{"formula": "Rb2Cs2HgP2", "sg": "R-3m", "xc": "DFT (LDA)", "remark": "doubtful: it includes the strain energy of another functional's geometry", "heat of formation [eV atom⁻¹]": -0.38}
{"formula": "Ta2Mn2IrRh3", "sg": "Fmmm", "xc": "DFT-PBEsol", "calculated density [g/cc]": 14.47, "average distance from each atom to its closest neighbor [Å]": 2.687, "a-axis lattice constant [Å]": 7.461, "b-axis lattice constant [Å]": 7.735, "cell length c [Å]": 7.737, "average distance from Ir to its 12 nearest neighbors [Å]": 2.703}
{"formula": "Pd2CuGa", "sg": "P4/mmm", "xc": "HSE12s", "computed bandgap energy [eV]": 0.00}
{"formula": "ScPtCd", "sg": "I4mm", "xc": "SCAN", "remark": "doubtful: it includes the strain energy of another functional's geometry", "heat of formation [eV atom⁻¹]": -0.96}